Simulation summary

formula	symmetry	system	method	calculated HOMO-LUMO energy gap ΔE_HL [eV]
Al6As2PSb3	P31m	Va(As)[0], simulation box of 36 atoms	PBEsol	0.000